formula, case, theory, remark, result
dissociation of adsorbed CH₃CH(CH₃)OH into adsorbed CH₃CH(CH₃)O and H on Ru(0001) with 1.9 preadsorbed Cp ligands per nm², supercell area of 1.59 nm², r2SCAN+rVV10//rev-vdW-DF2, the same calculation in rev-vdW-DF2 missed its lab check on clean surfaces' barriers; the clean surface's cell may differ in width, "transition-state energy relative to that on the clean surface, both referenced to the gas phase 0.10 eV"
"hydroxylated monoclinic HfO₂(001), with 7.6 bridging OH per nm²", 1.05 nm² supercell, HSE06//r2SCAN+rVV10, -, "energy of the slab's highest occupied electronic state, with the vacuum level at zero -7.82 eV; LUMO energy of the slab with respect to the vacuum level -1.85 eV"